DFT results

At the r2SCAN, against HSE06's band edges level, Ni substituting for Ga in GaAl₃N₄ in #6 shows a position of the defect's donor level below E_CBM of 4.20 eV, an acceptor level above the VBM of 2.67 eV, a trap depth of the deepest defect level, relative to the nearest band edge of 2.26 eV, a defect emission peak energy of 2.17 eV and a classical energy barrier to non-radiative capture at the defect of 2.34 eV.